With HSE06 on r²SCAN geometries, we obtain for an O atom (bonded to 1 In and 2 Ga at 1.86 to 2.16 Å) in amorphous InGaZnO4 (a-InGaZnO4) (defect-free, quenched sample 6) (remark: such values missed their lab check; a learned potential made the glass) a quadrupole coupling C_Q of ¹⁷O of 5.91 MHz.
Calculations on an O atom (bonded to 2 In and 2 Zn; 2.73 Å from the defect) at interstitial H (charge -1; as H on metal; nearest metals Zn at 1.7 Å, In at 1.8 Å, Zn at 2.7 Å, Zn at 2.8 Å and Zn at 2.8 Å) in amorphous In-Zn-O with In:Zn = 1:1 with r2SCAN (remark: such values missed their lab check; a learned potential made the glass; usually not the lowest form at this charge) yield a quadrupole coupling C_Q of ¹⁷O of 2.86 MHz and a field-gradient asymmetry η of 0.51.
With LAK on r²SCAN geometries, we obtain for an O atom (bonded to 3 Ga; 2.86 Å from the defect) at an O vacancy (charge 0; the missing O was bonded to 3 Ga; nearest metals Ga at 1.5 Å, Ga at 1.7 Å, Ga at 2.2 Å, Ga at 3.3 Å and Ga at 3.5 Å) in amorphous Ga2O3 (remark: such values missed their lab check; a learned potential made the glass) a quadrupole coupling C_Q of ¹⁷O of 4.82 MHz.
With r2SCAN, we obtain for an O atom (bonded to 2 In and 2 Zn; 3.54 Å from the defect) at interstitial H (charge -1; as H on metal; nearest metals In at 1.8 Å, Zn at 1.9 Å, In at 2.3 Å, Ga at 2.5 Å and Zn at 3.4 Å) in amorphous multicomponent oxide with In, Ga and Zn cations in a mole ratio of 5:1:3 (remark: such values missed their lab check; a learned potential made the glass; usually not the lowest form at this charge; the sign means little, as η is near 1) a quadrupole coupling C_Q of ¹⁷O of 2.36 MHz and a field-gradient asymmetry η of 0.94.
With r2SCAN, we obtain for an O atom (bonded to 1 In and 3 Zn; 3.71 Å from the defect) at interstitial H (charge -1; as a hydroxyl; nearest metals Zn at 2.3 Å, Zn at 2.3 Å, Zn at 2.5 Å, In at 2.7 Å and In at 3.1 Å) in amorphous multicomponent oxide with In, Ga and Zn cations in a mole ratio of 4:2:3 (remark: such values missed their lab check; a learned potential made the glass; it may ionize in a larger cell; metals trap two of the electrons, and in HSE06 such forms are almost never as stable as charge +1) a quadrupole coupling C_Q of ¹⁷O of -2.88 MHz and a field-gradient asymmetry η of 0.48.
With HSE06 on r²SCAN geometries, we obtain for an O atom (bonded to 1 In and 4 Zn; 2.95 Å from the defect) at interstitial H (charge -1; as a hydroxyl; nearest metals Zn at 2.3 Å, Zn at 2.3 Å, In at 2.5 Å, Zn at 2.6 Å and Zn at 2.6 Å) in amorphous In-Zn-O with In:Zn = 1:5 (remark: such values missed their lab check; a learned potential made the glass; it may ionize in a larger cell; metals trap two of the electrons, and in HSE06 such forms are almost never as stable as charge +1; includes a lasting rearrangement of the glass; the sign means little, as η is near 1) a quadrupole coupling C_Q of ¹⁷O of 1.60 MHz.
With r²SCAN with semicore states, we obtain for an O atom (bonded to 1 In, 1 Ga and 1 Zn at 1.88 to 2.15 Å) in amorphous In-Ga-Zn oxide (In:Ga:Zn = 5:1:6) (defect-free, quenched sample 4) (remark: such values missed their lab check; a learned potential made the glass; the sign means little, as η is near 1) a quadrupole coupling C_Q of ¹⁷O of 4.57 MHz.
Calculations on an O atom (bonded to 2 In and 1 Zn; 3.93 Å from the defect) at an O vacancy (charge 0; the missing O was bonded to 2 In and 2 Zn; nearest metals In at 2.0 Å, In at 2.2 Å, Zn at 2.6 Å, Zn at 3.1 Å and In at 3.7 Å) in amorphous In-Ga-Zn oxide (In:Ga:Zn = 2:1:2) with LAK on r²SCAN geometries (remark: such values missed their lab check; a learned potential made the glass; it may ionize in a larger cell; the sign means little, as η is near 1) yield a quadrupole coupling C_Q of ¹⁷O of -2.89 MHz.
With r2SCAN, we obtain for an O atom (bonded to 2 Ga and 1 Zn; 2.52 Å from the defect) at interstitial H (charge -1; as H on metal; nearest metals Ga at 1.6 Å, Zn at 2.1 Å, Ga at 2.7 Å, Ga at 3.1 Å and Ga at 3.2 Å) in amorphous multicomponent oxide with In, Ga and Zn cations in a mole ratio of 1:2:1 (remark: such values missed their lab check; a learned potential made the glass; usually not the lowest form at this charge; includes a lasting rearrangement of the glass) a quadrupole coupling C_Q of ¹⁷O of 5.10 MHz and a field-gradient asymmetry η of 0.46.
Calculations on an O atom (bonded to 1 In and 2 Ga at 1.83 to 2.02 Å) in amorphous multicomponent oxide with In, Ga and Zn cations in a mole ratio of 1:4:1 (defect-free, quenched sample 1) with r²SCAN with semicore states (remark: such values missed their lab check; a learned potential made the glass) yield a quadrupole coupling C_Q of ¹⁷O of 5.11 MHz.
With LAK on r²SCAN geometries, we obtain for an O atom (bonded to 2 In and 2 Ga; 3.76 Å from the defect) at an O vacancy holding one H (charge +1; as H on metal; the missing O was bonded to 2 In and 1 Ga; nearest metals Ga at 1.7 Å, In at 2.1 Å, In at 3.3 Å, In at 3.5 Å and Ga at 3.6 Å) in amorphous multicomponent oxide with In, Ga and Zn cations in a mole ratio of 2:3:1 (remark: such values missed their lab check; a learned potential made the glass; the sign means little, as η is near 1) a quadrupole coupling C_Q of ¹⁷O of -2.19 MHz.
Calculations on an O atom (bonded to 1 In and 3 Zn; 2.62 Å from the defect) at an O vacancy (charge 0; the missing O was bonded to 2 In and 2 Zn; nearest metals Zn at 1.7 Å, In at 1.8 Å, In at 2.5 Å, Zn at 2.6 Å and Zn at 3.5 Å) in amorphous In-Ga-Zn oxide (In:Ga:Zn = 1:1:2) with LAK on r²SCAN geometries (remark: such values missed their lab check; a learned potential made the glass) yield a quadrupole coupling C_Q of ¹⁷O of -1.72 MHz.
Calculations on an O atom (neighbours Ga at 1.83 Å (which has 4 O), Ga at 1.92 Å (4 O), Zn at 2.02 Å (4 O), Zn at 2.03 Å (4 O); 2.63 Å from the defect) at an O vacancy holding two H (charge 0; as two H on metals; the missing O was bonded to 2 Ga and 1 Zn; nearest metals Ga at 1.9 Å, Zn at 1.9 Å, Ga at 2.2 Å, Ga at 2.8 Å and In at 3.6 Å) in amorphous In-Ga-Zn oxide (In:Ga:Zn = 2:1:1) with HSE06 on r²SCAN geometries (remark: such values missed their lab check; a learned potential made the glass; includes a lasting rearrangement of the glass) yield a quadrupole coupling C_Q of ¹⁷O of 2.39 MHz and a field-gradient asymmetry η of 0.88.
With HSE06 on r²SCAN geometries, we obtain for an O atom (bonded to 3 In and 1 Zn at 1.93 to 2.27 Å) in amorphous multicomponent oxide with In, Ga and Zn cations in a mole ratio of 3:2:1 (defect-free, quenched sample 2) (remark: such values missed their lab check; a learned potential made the glass) a quadrupole coupling C_Q of ¹⁷O of -1.67 MHz.
Calculations on an O atom (bonded to 1 In and 2 Ga; 2.95 Å from the defect) at interstitial H (charge -1; as H on metal; nearest metals In at 1.8 Å, Ga at 2.1 Å, Ga at 3.1 Å, Ga at 3.4 Å and Ga at 3.7 Å) in amorphous In-Ga-O with In:Ga = 1:2 with LAK on r²SCAN geometries (remark: such values missed their lab check; a learned potential made the glass; usually not the lowest form at this charge) yield a quadrupole coupling C_Q of ¹⁷O of 4.63 MHz.
With r2SCAN, we obtain for an O atom (bonded to 2 Ga and 1 Zn; to 1 In, 2 Ga and 1 Zn without the defect; 3.10 Å from the defect) at interstitial H (charge -1; as a hydroxyl; nearest metals Ga at 2.4 Å, Zn at 2.5 Å, In at 3.1 Å, Ga at 3.4 Å and Zn at 3.7 Å) in amorphous multicomponent oxide with In, Ga and Zn cations in a mole ratio of 1:3:2 (remark: such values missed their lab check; a learned potential made the glass; it may ionize in a larger cell; metals trap two of the electrons, and in HSE06 such forms are almost never as stable as charge +1) a quadrupole coupling C_Q of ¹⁷O of -5.55 MHz and a field-gradient asymmetry η of 0.58.